1. orthorhombic TaMoAuAl5 (Pmm2), +1% biaxial strain in (100), no Poisson relaxation: DFT-HSE06 density of states within about 0.2 eV of the Fermi level 0.229 states/eV per atom, energy relative to the unstrained cell 3.181 meV/atom, mean in-plane stress, positive in tension 3.180 GPa
2. tetragonal Ba2PdO2F2 (I4/mmm): optB88-vdW density of states within about 0.2 eV of the Fermi level 0.552 states/eV per atom
3. Ti5TaSb2 (P-4m2): MS2 (remark: doubtful: the average over energy may be far from the value at the Fermi level itself, and can even change the other way) density of states within about 0.2 eV of the Fermi level 1.522 states/eV per atom
4. tetragonal CaRhCoP2 (I-4m2): DFT-PBEsol density of states within about 0.2 eV of the Fermi level 0.630 states/eV per atom, spin polarisation near the Fermi level 12.15 %, largest spin moment on one atom 0.441 μB
5. cubic LiScPdNi (F-43m): DFT-PBEsol density of states within about 0.2 eV of the Fermi level 0.522 states/eV per atom, mean Fermi velocity 4.729 10⁵ m/s, elastic constant C11 86.96 GPa, elastic constant C12 107.9 GPa, elastic constant C44 42.97 GPa
6. HfMo2CrN4 (P3m1): DFT-PBEsol density of states within about 0.2 eV of the Fermi level 0.436 states/eV per atom, spin polarisation near the Fermi level 23.93 %, largest spin moment on one atom 1.323 μB
7. hexagonal YRu2Hg3 (P6/mmm), using the YRu2Zn3 cell parameters: DFT-HSE06 density of states within about 0.2 eV of the Fermi level 0.395 states/eV per atom, spin polarisation near the Fermi level -10.39 %, shear modulus (Hill average) 82.52 GPa, Young's modulus (Hill average) 227.6 GPa, elastic constant C11 379.4 GPa, elastic constant C12 286.7 GPa
8. Ti3Co3GeSi2 (P-6): TPSS density of states within about 0.2 eV of the Fermi level 0.747 states/eV per atom
9. tetragonal PbSiP2 (I-42d), using the CdSiP2 cell parameters: MS1 density of states within about 0.2 eV of the Fermi level 0.231 states/eV per atom
10. trigonal AlScPt2Ga2 (P-3m1): r²SCAN-L density of states within about 0.2 eV of the Fermi level 0.414 states/eV per atom
11. orthorhombic ZnMnO2F2 (Cmmm): MS-PBEl density of states within about 0.2 eV of the Fermi level 0.299 states/eV per atom, spin polarisation near the Fermi level 90.21 %, largest spin moment on one atom 3.032 μB
12. Nb5Ir (Cmmm), at 8 GPa: DFT-PBEsol density of states within about 0.2 eV of the Fermi level 0.572 states/eV per atom